Compound & Symmetry & Functional & Remark & Result \\
\hline
tetragonal BaCuS$_{2}$ & P4/nmm, tetragonal & r²SCAN & - & resistivity times mean free path along worst axis 69.5 ×10⁻¹⁶ Ω m² \\
triclinic KLi$_{2}$MnBr$_{6}$ & P$\bar{1}$, triclinic & r2SCAN+U+rVV10 & - & field gradient Vzz (K) -1.50 ×10²¹ V/m²; field gradient's asymmetry (K) 0.34; quadrupole coupling size (K) 2.19 MHz; highest NQR line (K) 1.12 MHz; field gradient Vzz (Li) 0.066 ×10²¹ V/m²; field gradient's asymmetry (Li) 0.27 \\
C8H11BO4 & P-1 & r2SCAN+rVV10 & - & electron density of states mass 5.4 m_e; effective density of conduction states at 300 K 3.2e+20 per cm³; distance to the next conduction band 0.19 eV; hole mass 5.1 m_e; hole density of states mass 7.4 m_e; effective density of valence states at 300 K 5e+20 per cm³ \\
tetragonal Ca$_{5}$InSn$_{4}$ & P4/mmm, tetragonal & r²SCAN & metallic, and in good metals electrons carry most of the heat & bulk over shear modulus 1.48; longitudinal sound speed 4.11 km/s; transverse sound speed 2.45 km/s; mean sound speed 2.71 km/s; Debye temperature 267 K; minimum lattice thermal conductivity 0.55 W/(m K) \\
monoclinic Na$_{2}$Mn$_{2}$VTe$_{6}$ & C2/m, monoclinic & r2SCAN+rVV10 & - & net magnetic moment 0.82 μB per atom \\
triclinic Mg$_{2}$Cr$_{2}$O$_{7}$ & P$\bar{1}$, triclinic & r2SCAN+U & - & volume 11.9 Å³ per atom \\
tetragonal SrLaMg$_{2}$Rh & P4/mmm, tetragonal & r²SCAN & - & formation energy -0.33 eV per atom \\
monoclinic KSrVSe$_{4}$ & P2$_{1}$/m, monoclinic & r2SCAN+rVV10 & - & quadrupole coupling size (Sr) 26.3 MHz; highest NQR line (Sr) 4.20 MHz; field gradient Vzz (V) -1.42 ×10²¹ V/m²; field gradient's asymmetry (V) 0.72; quadrupole coupling size (V) 1.78 MHz; highest NQR line (V) 0.360 MHz \\